{"formula": "orthorhombic ordered Hg0.5Zn0.5Se", "sg": "Pna2_1, No. 33", "case": "(0 1 0) face, top layer Se, then HgZn", "xc": "r²SCAN+rVV10", "surface energy per unit area [J/m²]": 0.38}
{"formula": "orthorhombic neodymium tritelluride", "sg": "Cmcm, No. 63", "case": "(0 1 0) face, top layer 2 Te, then Nd", "xc": "r²SCAN+rVV10", "surface energy per unit area [J/m²]": 0.18}
{"formula": "monoclinic Ba2Mg3Si4", "sg": "C2/m, No. 12", "case": "(0 1 0) face, top layer Ba2Mg3Si4, then Ba2Mg3Si4", "xc": "r2SCAN meta-GGA", "surface energy per unit area [J/m²]": 0.93}
{"formula": "monoclinic SrZnV2O7", "sg": "P2_1/c, No. 14", "case": "(1 0 -1) face, top layer O, then ZnO and VO", "xc": "r2SCAN meta-GGA", "surface energy per unit area [J/m²]": 0.61}
{"formula": "tetragonal ScRh2Si2", "sg": "I4/mmm, No. 139", "case": "(1 0 1) face, top layer half a layer of Sc, then Rh", "xc": "r2SCAN meta-GGA", "surface energy per unit area [J/m²]": 2.14}
{"formula": "L12 VCo3", "case": "(1 1 0) face, top layer half a layer of Co, then VCo", "xc": "r2SCAN meta-GGA", "surface energy per unit area [J/m²]": 2.92}
{"formula": "CrGeWO6", "sg": "P42nm", "case": "(110) surface, ending in 3 O over Cr2Ge2W2O6", "xc": "r²SCAN+U", "surface energy per unit area [J/m²]": 1.34}
{"formula": "Ni2Ta9S6", "sg": "P-62m", "case": "(10-10) surface, ending in half a plane of TaS2 over Ta", "xc": "r2SCAN meta-GGA", "surface energy per unit area [J/m²]": 1.24}